First-principles data

the reaction Ir(acac)3* → Ir(CH3C(O)CC(CH3)O)(acac)2* + H* on Ir(111) precovered with 23.6 B per nm², 1.61 nm² cell, acac: acetylacetonate
functional: RPBE//rev-vdW-DF2
remark: the surface itself rearranges; the layer rearranges into a higher form than its reference, and a lower one may exist; the search may have missed a lower arrangement of the layer
activation barrier for the back reaction starting from separately adsorbed products: 2.53 eV

dissociation of adsorbed SiH<sub>4</sub> into adsorbed SiH<sub>3</sub> and H on Br-precovered Mo(110) (6.2 Br atoms per nm²), slab cell with a surface area of 1.12 nm²
functional: optB88-vdW//rev-vdW-DF2
remark: the same calculation in rev-vdW-DF2 missed its lab check on clean surfaces' barriers; an adsorbed state may be short-lived
activation barrier for the back reaction starting from separately adsorbed products: 0.87 eV

the reaction H2* → 2 H* on Ru(0001) precovered with 1.9 PhEt per nm², 1.59 nm² cell, PhEt: ethylbenzene
functional: optB88-vdW//rev-vdW-DF2
remark: the same calculation in rev-vdW-DF2 missed its lab check on clean surfaces' barriers
activation barrier for the back reaction starting from separately adsorbed products: 0.81 eV
TS energy vs. gas-phase reactant: -0.24 eV

Langmuir–Hinshelwood step H<sub>2</sub>* + Cl* → HCl* + H* on the (111) surface of Rh precovered with 4.0 Cl per nm², slab cell with a surface area of 1.01 nm²
functional: r2SCAN+rVV10//rev-vdW-DF2
remark: the same calculation in rev-vdW-DF2 missed its lab check on clean surfaces' barriers; an adsorbed state may be short-lived; a stray imaginary mode, so a lower structure may lie near; DFT didn't follow the whole path; the slab's lower magnetic state isn't used; the top lies below the separated reactants or products
activation barrier for the back reaction starting from separately adsorbed products: -0.12 eV